DFT results

interface between amorphous Al$_{0.5}$B$_{0.5}$O$_{0.6}$N$_{0.6}$ and Si | dielectric-dependent PBE0 (remark: a learned potential made the glass; this method failed its lab check) | computed energy gap of the insulator: 5.808 eV
Pnma MoO3(100) on Pnma BaI2(100) | r2SCAN+rVV10 | work of separation W$_{sep}$: 0.16 J/m2 | shortest nearest-neighbor distance across the interface: 3.21 angstrom | interface dipole: 0.33 eV